{"compound": "La4Pb2Cl3", "space_group": "P-3m1, no. 164", "method": "linear response in PBEsol, with spin-orbit coupling", "electron-phonon coupling λ, with spin-orbit coupling": 0.43}
{"compound": "Bi2AsTe", "space_group": "R-3m", "method": "linear response in PBEsol, with spin-orbit coupling", "electron-phonon coupling λ, with spin-orbit coupling": 0.87}
{"compound": "Ti4WIr3", "space_group": "Im-3m", "method": "linear response in PBEsol, with spin-orbit coupling", "electron-phonon coupling λ, with spin-orbit coupling": 0.71}